formula & symmetry & system & functional & result \\
\hline
D022 titanium trialuminide & - & - & PET-OMat-S (machine-learned potential) & cell volume per atom 16 Å³/atom \\
Ni₃Ti₂ & Cmcm, orthorhombic & - & r2SCAN & cell volume per atom 13 Å³/atom \\
PdPtTe2 & P-6m2 & 4 + 4 superlattice & r2SCAN & heat of formation -0.3 eV atom⁻¹ \\
CoLaGe₂Si & I4mm, tetragonal & - & PET-OMat-S (machine-learned potential) & cell volume per atom 18 Å³/atom \\
Ga₄Co₂Mg₂SrBa & P4/mmm, tetragonal & 1/1 SL & PBEsol & cell volume per atom 21 Å³/atom \\
UCaSi₄ & I4̄m2, tetragonal & 1/1 SL & PBEsol & Poisson's ratio νH in the Hill approximation 0.270; aggregate compressional wave velocity VP 5.314 km/s; speed of sound (shear waves, polycrystal) 2.984 km/s; Debye temperature (elastic) 374.9 K \\
PtCoLa & Imma, orthorhombic & - & PET-OMat-S (machine-learned potential) & Debye temperature (elastic) 204.4 K \\
ordered Hf₀.₅Ti₀.₅S₂ & P6̄m2, hexagonal & 1/1 SL & PBEsol+DMFT & maximum dynamically screened moment of a d shell in the paramagnetic state 0.054 μ_B; maximum instantaneous local moment of a d shell 1.438 μ_B \\
SnCeO₄ & R3̄m, rhombohedral & 2/2 SL & r2SCAN & calculated energy band gap 1.5 eV \\
In₃Au₂ & P3̄m1, trigonal & - & r2SCAN & electronic density of states near the Fermi level (within about 0.4 eV) 0.354 states/eV per atom \\
CoPdGe2 & Pmc21 & 1 + 1 superlattice & r2SCAN & density 8.935 g/cc; average nearest-neighbor distance 2.374 angstrom; unit-cell edge length a 3.454 angstrom; b-axis lattice constant 6.168 angstrom; cell parameter along the c axis 5.420 angstrom; average nearest-neighbor distance around Pd (CN = 10) 2.703 angstrom \\
Nb6TlIn & Pm-3 & 1 + 1 superlattice & SG4 & electronic density of states near the Fermi level (within about 0.4 eV) 1.317 states/eV per atom \\